Calculated properties

Task: estimate the DFT (r2SCAN) result for AgCuSbO$_{3}$ (Pc, No. 7) (at the lattice parameters of CuAgBiO$_{3}$).
Answer: calculated E$_{g}$^dir 1.236 eV

Task: estimate the DFT (r2SCAN) result for Au4NiGa (Cmmm).
Answer: K$_{0}$ 152 GPa